DFT results

Sr at the Hf position in monoclinic hafnium oxide (space group P2_1/c) (q = -1, S = 1/2, approximately C1 symmetry) was studied in r2SCAN on HSE06 geometries (remark: this charge is never the stable one), where its net spin magnetization summed over all Hf sites equals -0.02 electrons, its net spin magnetization summed over all O sites equals 1.01 electrons and its net spin magnetization summed over all Sr sites equals 0.02 electrons.